Computed values

Hf2TiGeO8 in P1 was studied in GGA-PBE, where its mean distance from Ge to its 5 nearest neighbours equals 1.887 Å.